DFT results

r²SCAN run on CN₂NbTi₂ (space group P6₃mc, hexagonal) finished: shear modulus = 186 GPa, Young's modulus = 461 GPa
r²SCAN+U run on V2Mo2O11 (space group Pmn21) finished: shear modulus = 44 GPa, Young's modulus = 114 GPa
r²SCAN run on BeGeRu (space group I4mm, tetragonal) finished: shear modulus = 149 GPa, Young's modulus = 361 GPa
r²SCAN+rVV10 run on ordered Hg₀.₅Zn₀.₅S (space group R3m, rhombohedral) finished: shear modulus = 21 GPa, Young's modulus = 57 GPa